Task: estimate the PBEsol result for orthorhombic Al$_{4}$Se$_{4}$TeS in Pmm2 ((100) plane strained biaxially by +3%).
Answer: electron band mass 0.24 mₑ

Q: What does HSE06 give for tetragonal Ba$_{3}$Gd$_{2}$Se$_{6}$ in I4/mmm (lattice parameters set to Ba$_{3}$Lu$_{2}$Se$_{6}$ values)?
A: The largest local magnetic moment (spin contribution) is 6.870 μB.

Task: estimate the HSE03 result for hexagonal CaAl$_{2}$As$_{2}$ in P6$_{3}$/mmc.
Answer: computed energy gap 0.66 eV

Q: What does LDA give for monoclinic Ca$_{2}$RhZnO$_{6}$ in C2/m?
A: The density of states within about 0.2 eV of the Fermi energy is 0.613 states/eV per atom, the spin polarisation of the electronic states near the Fermi level is -2.47 % and the largest local magnetic moment (spin contribution) is 0.779 μB.

Task: estimate the PBEsol result for tetragonal Co$_{4}$Pt$_{5}$Cu in P4/mmm ((001) plane strained biaxially by +2%).
Answer: strain along the (001) plane normal -2.411 %

Q: What does PET-OMat-S (machine-learned potential) give for rhombohedral LuSc$_{3}$Ru$_{6}$Ni$_{2}$ in R3m (remark: without LO-TO splitting)?
A: The top zone-centre optical mode is 300 1/cm.

Q: What does rev-vdW-DF2 give for orthorhombic SnMoS$_{4}$ in Pmma (+1.6% biaxial (010) strain at constant perpendicular cell length)?
A: The density of states within about 0.4 eV of the Fermi energy is 0.362 states/eV per atom, the strain-induced change in total energy is 3.938 meV atom⁻¹ and the average in-plane stress (σ$_{xx}$ + σ$_{yy}$)/2 (tensile > 0) is 2.080 GPa.

Q: What does r2SCAN give for LaGe in P63/mmc (started as NiAs type) (remark: doubtful)?
A: The mean carrier speed at the Fermi energy is 3.281 10⁵ m/s.